DFT results

Mg2AgAu4Zn (P4/mmm); r2SCAN; distance between the nearest gold and zinc atoms 2.75 Å; distance between the nearest magnesium and gold atoms 2.75 Å; distance between the nearest silver and gold atoms 2.87 Å
Ca2AgScTe4 (P2/m); r²SCAN+rVV10; distance between the nearest scandium and tellurium atoms 2.95 Å; distance between the nearest silver and tellurium atoms 3.01 Å; distance between the nearest calcium and tellurium atoms 3.10 Å
Rb2GeOSeS (C2/m); r²SCAN+rVV10; distance between the nearest germanium and oxygen atoms 1.85 Å; distance between the nearest germanium and sulfur atoms 2.15 Å; distance between the nearest germanium and selenium atoms 2.29 Å; distance between the nearest rubidium and oxygen atoms 3.16 Å; distance between the nearest rubidium and sulfur atoms 3.25 Å
Ti6Sn2As (P-62m); r2SCAN; distance between the nearest titanium and arsenic atoms 2.52 Å; distance between the nearest titanium and tin atoms 2.76 Å
BaMg2Zn2 (C2/m); r2SCAN; nearest-neighbour Zn–Zn distance 2.60 Å; distance between the nearest magnesium and zinc atoms 2.77 Å; distance between the nearest barium and zinc atoms 3.39 Å
MgAg6Zn12 (R-3m); r2SCAN; nearest-neighbour Zn–Zn distance 2.51 Å; distance between the nearest silver and zinc atoms 2.61 Å; distance between the nearest magnesium and zinc atoms 2.79 Å
Ba2Mg5In3 (Ibam); r2SCAN; distance between the nearest magnesium and indium atoms 2.89 Å; distance between the nearest barium and magnesium atoms 3.62 Å
Ba6P3Br2Cl (P-3m1); r²SCAN+rVV10; distance between the nearest barium and phosphorus atoms 3.17 Å; distance between the nearest barium and chlorine atoms 3.37 Å; distance between the nearest barium and bromine atoms 3.49 Å
La3Rh3Si2 (Pnma); r2SCAN; distance between the nearest rhodium and silicon atoms 2.40 Å; distance between the nearest lanthanum and rhodium atoms 2.79 Å
CsKAgP (P21/m); r²SCAN+rVV10; distance between the nearest silver and phosphorus atoms 2.44 Å; distance between the nearest potassium and phosphorus atoms 3.38 Å; distance between the nearest cesium and potassium atoms 3.53 Å
HfRuTe (F-43m); r2SCAN; distance between the nearest hafnium and ruthenium atoms 2.71 Å; distance between the nearest ruthenium and tellurium atoms 2.71 Å
V2PtGa (P4/mmm); r2SCAN; distance between the nearest platinum and gallium atoms 2.63 Å; nearest-neighbour V–V distance 2.63 Å
Ba4Bi3NiO12 (Im-3m); r²SCAN+U; distance between the nearest bismuth and oxygen atoms 2.11 Å; distance between the nearest nickel and oxygen atoms 2.14 Å; distance between the nearest barium and oxygen atoms 3.00 Å
V3CrFe2 (Cmmm); r2SCAN; distance between the nearest vanadium and iron atoms 2.54 Å; distance between the nearest vanadium and chromium atoms 2.55 Å
KNaPuF6 (P-31c); r²SCAN+U; distance between the nearest plutonium and fluorine atoms 2.16 Å; distance between the nearest sodium and fluorine atoms 2.30 Å; distance between the nearest potassium and fluorine atoms 2.67 Å
ordered Hf0.75Zr0.25Rh (R-3m); r2SCAN; distance between the nearest hafnium and rhodium atoms 2.65 Å; distance between the nearest zirconium and rhodium atoms 2.90 Å